DFT results

According to rev-vdW-DF2, the band of the antisymmetric C-H stretch of CH3 bonded to Si (6 modes per cell) at the reacting site before the step O-SiMe3* + ZnEt2 → O-ZnEt* + SiMe3Et (earlier: SiMe3(NMe2) binds at O-H and loses NMe2 as HNMe2) on hydroxylated α-Al2O3(0001), with 15.3 bridging OH per nm² (1.4 nm² cell) (remark: such values missed their lab check in r2SCAN+rVV10) has a harmonic vibrational frequency (intensity-weighted average) of 2997 cm⁻¹.